* Sr3Rh4Zn2, film, in (001) orientation,, about 8 Å thick (on the ordered crystal's own axes), with Pt for the outermost Rh: DFT (PBEsol) mean distance to the closest neighbouring atom 2.698 Å, thickness t measured between outermost atomic centres 6.583 Å, distance from a substituent to the closest unsubstituted atom of the slab 2.526 Å
* germanium(II) iodide (R-3m), 2D sheet, 2 layers: r²SCAN+rVV10 mean distance to the closest neighbouring atom 3.001 Å, thickness t measured between outermost atomic centres 10.43 Å, average layer-to-layer distance 6.934 Å
* Ti4GaS8 (F-43m), (001) surface, 14.8 Å film: r2SCAN meta-GGA mean distance to the closest neighbouring atom 2.333 Å, vertical distance between the film's topmost and bottommost nuclei 12.85 Å, shortest nearest-neighbor distance 2.271 Å
* Ca2SnSe4 (Pbam), (010) surface, 11.7 Å film: HSE06 hybrid DFT mean distance to the closest neighbouring atom 2.736 Å, vertical distance between the film's topmost and bottommost nuclei 10.89 Å, shortest nearest-neighbor distance 2.609 Å
* W5Mo (C2/m), (100) surface, 9.5 Å film: r2SCAN meta-GGA mean distance to the closest neighbouring atom 2.649 Å, vertical distance between the film's topmost and bottommost nuclei 7.589 Å, shortest nearest-neighbor distance 2.598 Å
* In4GaTe3Se2 (R-3m), (11-20) surface, 8.4 Å film: r2SCAN meta-GGA mean distance to the closest neighbouring atom 2.783 Å, vertical distance between the film's topmost and bottommost nuclei 7.062 Å, shortest nearest-neighbor distance 2.680 Å
* YNi4As2 (P42/mnm), (001) surface, 9.3 Å film: r2SCAN meta-GGA mean distance to the closest neighbouring atom 2.404 Å, vertical distance between the film's topmost and bottommost nuclei 7.716 Å, shortest nearest-neighbor distance 2.270 Å
* Ga2PAs, film, in (110) orientation,, about 10 Å thick, with Sb for the outermost As: DFT (PBEsol) mean distance to the closest neighbouring atom 2.378 Å, thickness t measured between outermost atomic centres 10.12 Å, distance from a substituent to the closest unsubstituted atom of the slab 2.577 Å
* BaAg2GaGe (P4/nmm), (100) surface, 9.1 Å film: r2SCAN meta-GGA mean distance to the closest neighbouring atom 2.793 Å, vertical distance between the film's topmost and bottommost nuclei 7.041 Å, shortest nearest-neighbor distance 2.577 Å
* Ba2BiI (R-3m), (10-10) surface, 13.1 Å film: r2SCAN meta-GGA mean distance to the closest neighbouring atom 3.442 Å, vertical distance between the film's topmost and bottommost nuclei 11.58 Å, shortest nearest-neighbor distance 3.249 Å
* LaYGa2 (P4/mmm), (110) surface, 15.3 Å film: r2SCAN meta-GGA mean distance to the closest neighbouring atom 3.107 Å, vertical distance between the film's topmost and bottommost nuclei 13.27 Å, shortest nearest-neighbor distance 3.044 Å
* Rh2In2Sn (P-3m1), (10-10) surface, 3.8 Å film: r2SCAN meta-GGA mean distance to the closest neighbouring atom 2.630 Å, vertical distance between the film's topmost and bottommost nuclei 2.776 Å, shortest nearest-neighbor distance 2.608 Å